DFT results

Formula & Space group & Case & Method & Remark & Calculated bandgap energy [eV] & measured \\
\hline
LiReO3 & R3c & - & HSE12 & - & 0.0 & - \\
Pb3SeTe2(110) surface & P4/nmm, no. 129 & 9.6 Å thick film & SCAN+rVV10 & - & 0.8 & - \\
LaIrGe & P63/mmc & (11-20) surface, 4.3 Å film & HSE06 hybrid DFT & - & 0.0 & bulk LaIrGe (tI12 (LaPtSi), I41md): band gap 0 eV (a metal, no gap) \\
Ti3AsSe3 & P63/m & - & r²SCAN+rVV10 & - & 0.0 & - \\
Li2SnO3 & Cmc21 & - & HSE06@PBE & - & 3.7 & - \\
W2Sn2Te5S3 & P1, no. 1 & - & HSE06 hybrid DFT & - & 0.0 & - \\
Pt5Ag & Cmmm, no. 65 & - & vdW-DF-C09 & - & 0.0 & - \\
Sr3Nb2O8 & R-3m, no. 166 & - & HSE06 hybrid DFT & - & 5.8 & - \\
Nb2VS6 & Cm & - & rVV10 & - & 0.0 & - \\
MgRh2Zn2 & - & (100) film, about 14 Å thick (on the ordered crystal's own axes), with Cd for the outermost Zn & HSE12s & - & 0.0 & - \\
strontium trisulfide(100) surface & Aea2, no. 41 & 6.7 Å thick film & HSE06 hybrid DFT & - & 2.2 & - \\
Pd2Te3(10-10) surface & P-3m1, no. 164 & 7.1 Å thick film & HSE06 hybrid DFT & - & 0.0 & - \\
Ga4P3Sb & Cm & (010) surface, 4.0 Å film & HSE06 hybrid DFT & - & 2.4 & - \\
Ir2RhAl8(001) surface & Immm, no. 71 & 5.7 Å thick film & r2SCAN meta-GGA & - & 0.0 & - \\
16H polytype of cadmium(II) iodide & P63mc, no. 186 & two-dimensional structure, 3 layers thick & DFT-LDA & - & 2.2 & bulk CdI2 (phase not stated): band gap 3.5 eV \\
Ti4CoNi3Si4 & Pm, no. 6 & - & DFT-LDA & - & 0.0 & - \\
LaYAg2(110) surface & Fm-3m, no. 225 & 7.8 Å thick film & HSE06 hybrid DFT & - & 0.0 & - \\
Au3SnBi3 & - & (10-11) slab, approximately 14 Å thick, indexed in the ordered unit cell, with Pb on the outermost Bi sites & HSE06 hybrid DFT & - & 0.0 & - \\
RhCoZnSn & F-43m, no. 216 & - & HSE06 hybrid DFT & - & 0.0 & - \\
Nb3WSe8 & Cm & sheet, 1 layer & HISS & - & 0.0 & - \\
RuCoZn6 & Pmm2 & - & HSE06 hybrid DFT & - & 0.0 & - \\
CrPd2Au6 & C2/m, no. 12 & - & HSE06 hybrid DFT & not the ground state & 0.0 & - \\
In2AlPAs2(10-10) surface & P-3m1, no. 164 & 10.0 Å thick film & HSE06 hybrid DFT & - & 0.0 & - \\
BaCa4TeSe4 & C2/m, no. 12 & - & HSE06 hybrid DFT & - & 2.5 & - \\
Na2SeS & P63mc & - & RS-DDH & - & 2.2 & - \\
CoNiInSb(100) surface & P21, no. 4 & 19.4 Å thick film & HSE12s & - & 0.0 & - \\
Sr2Zr3O8(110) surface & C2/m, no. 12 & 5.6 Å thick film & r2SCAN meta-GGA & - & 4.0 & - \\
HfAgZn & I4mm & (110) surface, 10.8 Å film & HSE06 hybrid DFT & - & 0.0 & - \\
Ir2Si(100) surface & Pnma, no. 62 & 10.5 Å thick film & r2SCAN meta-GGA & - & 0.0 & - \\
Sc4MgZnGa2 & P4/mmm, no. 123 & - & WC & - & 0.0 & - \\
Sn5GeSe6 & C2/m, no. 12 & - & HSE06 hybrid DFT & - & 0.0 & - \\
Si4SeS3 & P1, no. 1 & - & HSE06 hybrid DFT & - & 0.9 & - \\